* (001)-oriented rutile-type zirconia surface, 9.7-Å-thick slab: rigid-ion Morse (force field) surface formation energy 2.95 J/m^2; vs measured: ZrO2 (monoclinic, P21/c): mean surface energy = 2.9 J/m² (surface enthalpy, hydrated surface, averaged over facets, calorimetry on nanoparticles)
* iridium boride Ir2B3 in C2/m, No. 12, (100)-oriented surface, 20.9-Å-thick slab: DFT (PBE) surface formation energy 1.26 J/m^2
* chromium(III) oxychloride, two-dimensional structure: PBE+U VBM depth below vacuum 6.74 eV
* InVO4 in Cmcm: DFT-LDA formation energy -2.34 eV atom⁻¹
* ZrSiC2 in P3m1, neutral Zr-on-Si antisite (site 1 of 3), 36-atom cell, from the pure elements: RPBE (remark: doubtful: it includes the strain energy of another functional's geometry) formation enthalpy -0.70 eV
* Cu3Al intermetallic in P21/m, No. 11: DFT (PBEsol) density of electronic states g(E) within roughly 0.4 eV on either side of the Fermi level 0.280 states/eV per atom
* (110)-oriented aluminum antimonide surface in F-43m, No. 216, 8.7-Å-thick slab: DFT (PBEsol) VBM depth below vacuum 4.90 eV; vs measured: ionisation energy = 5.22 eV (single crystal, (110) face, 2e+17 carriers per cm³, 300 K, p-type, photoemission threshold)
* TaNbN2 in Pmc21, Ti substituting for Ta, 12.5% Ti: DFT (PBE) density of electronic states g(E) within roughly 0.4 eV on either side of the Fermi level 0.373 states/eV per atom